Simulation summary

Calculations on polar o-ZrO₂ with 6.25% of the cations replaced by Lu and 1.56% of the O sites left vacant as compensation (biaxially strained (0%) (111) film, one Zr₃₀Lu₂O₆₃ special quasi-random supercell, monodomain state, direction 1 the long axis and direction 3 the polar axis, with P measured from fluorite) with r2SCAN+rVV10 yield a clamped-ion piezoelectric coefficient e33 of 0.62 C/m2, an ionic contribution to the piezoelectric coefficient e33 of -1.98 C/m2 and an elastic constant C33 without internal-strain relaxation of 417 GPa. With r2SCAN+rVV10, we obtain for polar o-HfO₂ with 6.25% of the cations replaced by Er and 1.56% of the O sites left vacant as compensation (at zero stress, single quasirandom Hf₃₀Er₂O₆₃ supercell without domain walls, tensor axes: 1 long axis, 3 along P (P = 0 in fluorite)) a clamped-ion piezoelectric coefficient e33 of 0.58 C/m2, an ionic contribution to the piezoelectric coefficient e33 of -1.91 C/m2 and an elastic constant C33 without internal-strain relaxation of 444 GPa. Calculations on wurtzite GaN with Zn on 4.17% of the cation sites and Ge on 4.17% of the cation sites (stress-free, one quasi-random Ga44Zn2Ge2N48 cell, single domain) with r2SCAN+rVV10 yield a clamped-ion piezoelectric coefficient e33 of -0.87 C/m2, an ionic contribution to the piezoelectric coefficient e33 of 1.65 C/m2 and an elastic constant C33 without internal-strain relaxation of 464 GPa. Calculations on wurtzite Al₀.₆₇Sc₀.₃₃N with 2.08% Be on the cation sublattice and 2.08% O on the anion sublattice (zero stress, single Al₃₁Sc₁₆BeN₄₇O SQS, monodomain state) with r2SCAN+rVV10 yield a clamped-ion piezoelectric coefficient e33 of -0.51 C/m2, an ionic contribution to the piezoelectric coefficient e33 of 3.08 C/m2 and an elastic constant C33 without internal-strain relaxation of 362 GPa. With r2SCAN+rVV10, we obtain for Mg-doped wurtzite ZnO with Mg on 16.7% of cation sites (zero stress, single Zn₄₀Mg₈O₄₈ SQS, monodomain state) a clamped-ion piezoelectric coefficient e33 of -0.59 C/m2, an ionic contribution to the piezoelectric coefficient e33 of 1.97 C/m2 and an elastic constant C33 without internal-strain relaxation of 304 GPa. Calculations on B-doped wurtzite AlN with B on 4.17% of cation sites ((0001) film, εxx = εyy = -1%, single SQS cell (Al₄₆B₂N₄₈), single ferroelectric domain) with r2SCAN+rVV10 yield a clamped-ion piezoelectric coefficient e33 of -0.49 C/m2, an ionic contribution to the piezoelectric coefficient e33 of 1.77 C/m2 and an elastic constant C33 without internal-strain relaxation of 506 GPa. Calculations on wurtzite-type AlN with magnesium substituted on 25% and tantalum on 12.5% of the cation sites ((0001) film, εxx = εyy = -1%, single SQS cell (Al₃₀Mg₁₂Ta₆N₄₈), single ferroelectric domain) with r2SCAN+rVV10 yield a clamped-ion piezoelectric coefficient e33 of -0.51 C/m2, an ionic contribution to the piezoelectric coefficient e33 of 2.27 C/m2 and an elastic constant C33 without internal-strain relaxation of 420 GPa. Calculations on Hf-doped wurtzite AlN with Hf on 6.25% of cation sites and charge-compensating vacancies on 2.08% of cation sites ((0001) film, εxx = εyy = -1%, single SQS cell (Al₄₄Hf₃N₄₈), single ferroelectric domain) with r2SCAN+rVV10 yield a clamped-ion piezoelectric coefficient e33 of -0.50 C/m2, an ionic contribution to the piezoelectric coefficient e33 of 1.99 C/m2 and an elastic constant C33 without internal-strain relaxation of 474 GPa.